Calculated properties

chalcopyrite CdSiAs2; HSE06 with spin-orbit coupling where it matters, over all directions; me* 0.09 mₑ
cubic RhTaGe in F-43m; HSE06 with spin-orbit coupling where it matters, over all directions; me* 0.32 mₑ
tetragonal Sn2Ba3O5S2 in I4/mmm; r2SCAN+rVV10, without spin-orbit coupling, over all directions; me* 0.25 mₑ
orthorhombic Ca2OBr2 in Ibam; r2SCAN, without spin-orbit coupling, over all directions; me* 0.61 mₑ
tetragonal AlMnSi in I4mm; HSE06 with spin-orbit coupling where it matters, over all directions; me* 1.01 mₑ
orthorhombic Sb2SeS2 in Pnma, carriers: electrons; HSE06 with spin-orbit coupling where it matters, over all directions; me* 0.45 mₑ
Sr3InAs3 in Pnma; r2SCAN+rVV10, without spin-orbit coupling; me* 0.31 mₑ
tetragonal Sn2PbPoTe2 in I4/mmm; HSE06 with spin-orbit coupling where it matters, over all directions; me* 0.17 mₑ
monoclinic In2Te3 in Cm, carriers: both; HSE06 with spin-orbit coupling where it matters, over all directions; me* 0.38 mₑ [experiment: In2Te3 (F-43m): electron mass = 0.7 m_e (300 K)]
rhombohedral Ge2TeI2 in R-3m, carriers: both; HSE06 with spin-orbit coupling where it matters; me* 0.39 mₑ
trigonal MgAg2Te2 in P-3m1; HSE06 with spin-orbit coupling where it matters, over all directions; me* 0.22 mₑ
orthorhombic SiC in Pnma; r2SCAN, without spin-orbit coupling, over all directions; me* 0.40 mₑ [experiment: SiC (phase not stated): electron mass = 0.6 m_e]
rhombohedral AlSi4C4N in R3m; r2SCAN+rVV10, without spin-orbit coupling, over all directions; me* 0.47 mₑ
hexagonal BeLiSb in P63mc; HSE06 with spin-orbit coupling where it matters; me* 0.35 mₑ
cubic HfFe2Ge in Fm-3m; r2SCAN+rVV10, without spin-orbit coupling, over all directions; me* 1.76 mₑ
GaTeCl in Pbca; r²SCAN; me* 0.65 mₑ